Within r2SCAN on HSE06 geometries, the complex formed by carbon on the nitrogen site and carbon on the nitrogen site in hexagonal BN (spin-1/2 center in the +1 charge state, approximate point group C2v, lattice fixed to experiment) is found to have a combined contribution of all boron atoms to the net spin magnetisation of 0.10 electrons, a combined contribution of all carbon atoms to the net spin magnetisation of 0.56 electrons and a combined contribution of all nitrogen atoms to the net spin magnetisation of 0.34 electrons.
Within r2SCAN on HSE06 geometries, B on Ga's site next to interstitial Ga in wurtzite GaN (space group P63mc) (charge 0, spin 1/2, about Cs symmetry) is found to have a combined contribution of all boron atoms to the net spin magnetisation of 0.20 electrons, a combined contribution of all gallium atoms to the net spin magnetisation of 0.27 electrons and a combined contribution of all nitrogen atoms to the net spin magnetisation of 0.53 electrons.
B on Si's site next to a vacancy of Si in 3C-SiC (space group F-43m) (3C polytype, charge -1, spin 1, about Cs symmetry) was studied in PBEsol on HSE06 geometries (remark: the ground state is unsure; may be spin-contaminated), where its combined contribution of all boron atoms to the net spin magnetisation equals 0.00 electrons, its combined contribution of all carbon atoms to the net spin magnetisation equals 1.86 electrons and its combined contribution of all silicon atoms to the net spin magnetisation equals 0.14 electrons.